[r²SCAN] CaYPd4Al2 (P-6m2): Re ε_r at 633 nm wavelength = -6.6, absorptive part ε_2 of the complex permittivity for 633 nm light = 7.7
[r²SCAN] SrAgAs (P6̄2m): Re ε_r at 633 nm wavelength = 13, absorptive part ε_2 of the complex permittivity for 633 nm light = 6.0